magnesium platinum germanide (MgPt2Ge) (space group Cmcm) | r2SCAN | elastic shear modulus 46.6 GPa | Young's modulus E 126 GPa | Poisson's ratio 0.36 | density 12.6 g/cc | inverse volume compressibility 138 GPa | elastic anisotropy (universal index) 0.93
γ-Zn3(PO4)2 (space group P21/c) | r2SCAN | elastic shear modulus 29.8 GPa | Young's modulus E 79.6 GPa | Poisson's ratio 0.34 | density 4.02 g/cc | inverse volume compressibility 73.7 GPa | elastic anisotropy (universal index) 0.71 [measured: Zn3(PO4)2 (monoclinic): density 4 g/cm³ (288 K)]
Nb6WRh (space group I4/mmm) | r2SCAN | elastic shear modulus 75.0 GPa | Young's modulus E 201 GPa | Poisson's ratio 0.34 | density 10.2 g/cc | inverse volume compressibility 206 GPa | elastic anisotropy (universal index) 0.10
bismuth scandium oxide (BiScO3) (space group R3m) | r2SCAN | elastic shear modulus 41.6 GPa | Young's modulus E 108 GPa | Poisson's ratio 0.30 | density 6.83 g/cc | inverse volume compressibility 87.8 GPa | elastic anisotropy (universal index) 0.84
MgAg4Sb (space group C2/m) | r2SCAN | elastic shear modulus 19.3 GPa | Young's modulus E 53.4 GPa | Poisson's ratio 0.38 | density 8.40 g/cc | inverse volume compressibility 76.6 GPa | elastic anisotropy (universal index) 1.3
Sc2BC2 (space group I4/mmm) | r2SCAN | elastic shear modulus 77.7 GPa | Young's modulus E 198 GPa | Poisson's ratio 0.28 | density 3.50 g/cc | inverse volume compressibility 147 GPa | elastic anisotropy (universal index) 3.4
intermetallic Mg2Zn (space group I4/mcm) | r2SCAN | elastic shear modulus 15.3 GPa | Young's modulus E 41.9 GPa | Poisson's ratio 0.36 | density 3.25 g/cc | inverse volume compressibility 51.4 GPa | elastic anisotropy (universal index) 5.2
lanthanum nickel gallium phosphide (LaNi2GaP) (space group P4/nmm) | r2SCAN | elastic shear modulus 61.2 GPa | Young's modulus E 159 GPa | Poisson's ratio 0.30 | density 7.35 g/cc | inverse volume compressibility 130 GPa | elastic anisotropy (universal index) 0.41
Sr2CuO2F2 (space group I4/mmm) | r2SCAN | elastic shear modulus 38.4 GPa | Young's modulus E 102 GPa | Poisson's ratio 0.33 | density 5.19 g/cc | inverse volume compressibility 99.9 GPa | elastic anisotropy (universal index) 2.5
manganese iridium germanide (Mn3IrGe) (space group P2_13) | r2SCAN | elastic shear modulus 65.1 GPa | Young's modulus E 168 GPa | Poisson's ratio 0.29 | density 9.76 g/cc | inverse volume compressibility 136 GPa | elastic anisotropy (universal index) 0.04
BaSrCu2 (space group P-6m2) | r2SCAN+rVV10 | elastic shear modulus 9.4 GPa | Young's modulus E 24.6 GPa | Poisson's ratio 0.31 | density 4.48 g/cc | inverse volume compressibility 21.3 GPa | elastic anisotropy (universal index) 1.9
intermetallic Ba4InSn3 (space group Pmm2) | r2SCAN | elastic shear modulus 17.7 GPa | Young's modulus E 44.0 GPa | Poisson's ratio 0.25 | density 5.22 g/cc | inverse volume compressibility 28.8 GPa | elastic anisotropy (universal index) 0.47
V3P (space group P42/n) | r2SCAN | elastic shear modulus 98.8 GPa | Young's modulus E 257 GPa | Poisson's ratio 0.30 | density 5.99 g/cc | inverse volume compressibility 214 GPa | elastic anisotropy (universal index) 0.71
MoNi6Cu (space group P4/mmm) | r2SCAN | elastic shear modulus 97.4 GPa | Young's modulus E 256 GPa | Poisson's ratio 0.31 | density 9.57 g/cc | inverse volume compressibility 229 GPa | elastic anisotropy (universal index) 0.94
silver nickel sulfide (AgNi2S3) (space group P-3m1) | r2SCAN | elastic shear modulus 26.1 GPa | Young's modulus E 69.9 GPa | Poisson's ratio 0.34 | density 5.47 g/cc | inverse volume compressibility 70.8 GPa | elastic anisotropy (universal index) 1.9
Sc2Se2S (space group C2/m) | r2SCAN | elastic shear modulus 33.1 GPa | Young's modulus E 82.5 GPa | Poisson's ratio 0.25 | density 3.92 g/cc | inverse volume compressibility 51.4 GPa | elastic anisotropy (universal index) 0.59
calcium lanthanum rhodium nitride (CaLaRh2N2) (space group P-4m2) | r2SCAN | elastic shear modulus 50.5 GPa | Young's modulus E 133 GPa | Poisson's ratio 0.32 | density 6.67 g/cc | inverse volume compressibility 112 GPa | elastic anisotropy (universal index) 2.4
argentojarosite (AgFe3S2O14H6) | r2SCAN+U | elastic shear modulus 39.5 GPa | Young's modulus E 98.4 GPa | Poisson's ratio 0.25 | density 3.67 g/cc | inverse volume compressibility 61.7 GPa | elastic anisotropy (universal index) 0.39 [measured: density 3.65 g/cm³ (argentojarosite, specific gravity of mineral)]
intermetallic Ta2Nb5Mo4 (space group C2/m) | r2SCAN | elastic shear modulus 59.0 GPa | Young's modulus E 162 GPa | Poisson's ratio 0.37 | density 10.7 g/cc | inverse volume compressibility 212 GPa | elastic anisotropy (universal index) 1.5
HfNbGe2Sb2 (space group P4mm) | r2SCAN | elastic shear modulus 84.4 GPa | Young's modulus E 205 GPa | Poisson's ratio 0.21 | density 9.18 g/cc | inverse volume compressibility 119 GPa | elastic anisotropy (universal index) 0.15
calcium scandium platinum silicide (Ca2ScPt4Si3) (space group P-4m2) | r2SCAN | elastic shear modulus 34.6 GPa | Young's modulus E 95.1 GPa | Poisson's ratio 0.37 | density 8.96 g/cc | inverse volume compressibility 124 GPa | elastic anisotropy (universal index) 0.99
La3AsP2 (space group I4/mmm) | r2SCAN+rVV10 | elastic shear modulus 47.2 GPa | Young's modulus E 117 GPa | Poisson's ratio 0.24 | density 5.42 g/cc | inverse volume compressibility 75.7 GPa | elastic anisotropy (universal index) 0.67
lutetium rhodium carbide (LuRh3C) (space group Pm-3m) | r2SCAN | elastic shear modulus 90.5 GPa | Young's modulus E 239 GPa | Poisson's ratio 0.32 | density 11.8 g/cc | inverse volume compressibility 224 GPa | elastic anisotropy (universal index) 0.01
Ca5InGa4 (space group P4/mmm) | r2SCAN | elastic shear modulus 27.8 GPa | Young's modulus E 68.0 GPa | Poisson's ratio 0.22 | density 3.93 g/cc | inverse volume compressibility 41.0 GPa | elastic anisotropy (universal index) 1.9
intermetallic Hf3Ir2Zn3 (space group P-62m) | r2SCAN | elastic shear modulus 44.7 GPa | Young's modulus E 121 GPa | Poisson's ratio 0.36 | density 13 g/cc | inverse volume compressibility 139 GPa | elastic anisotropy (universal index) 1.7
bismuth indium selenide (Bi2InSe4) (space group R-3m) | r2SCAN+rVV10 | elastic shear modulus 12.0 GPa | Young's modulus E 32.4 GPa | Poisson's ratio 0.35 | density 7.27 g/cc | inverse volume compressibility 35.7 GPa | elastic anisotropy (universal index) 3.6
PaLaN2Te (space group I4mm) | r2SCAN | elastic shear modulus 39.7 GPa | Young's modulus E 103 GPa | Poisson's ratio 0.30 | density 8.25 g/cc | inverse volume compressibility 82.9 GPa | elastic anisotropy (universal index) 3.2
intermetallic Y2AgIn2 (space group C2/m) | r2SCAN | elastic shear modulus 34.8 GPa | Young's modulus E 89.2 GPa | Poisson's ratio 0.28 | density 6.70 g/cc | inverse volume compressibility 68.1 GPa | elastic anisotropy (universal index) 0.13
Y2B4C (space group Immm) | r2SCAN | elastic shear modulus 133 GPa | Young's modulus E 314 GPa | Poisson's ratio 0.18 | density 4.75 g/cc | inverse volume compressibility 165 GPa | elastic anisotropy (universal index) 0.51
C12H2AgBr2N4 (space group P-1) | r2SCAN+rVV10 | elastic shear modulus 9.8 GPa | Young's modulus E 25.1 GPa | Poisson's ratio 0.29 | density 2.80 g/cc | inverse volume compressibility 15.8 GPa | elastic anisotropy (universal index) 4.2
strontium nickel arsenide (Sr2NiAs2) (space group C2/m) | r2SCAN | elastic shear modulus 34.4 GPa | Young's modulus E 85.8 GPa | Poisson's ratio 0.25 | density 5.21 g/cc | inverse volume compressibility 56.4 GPa | elastic anisotropy (universal index) 0.23
intermetallic La4NiPt3 (space group Pmm2) | r2SCAN | elastic shear modulus 20.4 GPa | Young's modulus E 56.6 GPa | Poisson's ratio 0.38 | density 10.1 g/cc | inverse volume compressibility 80.7 GPa | elastic anisotropy (universal index) 0.62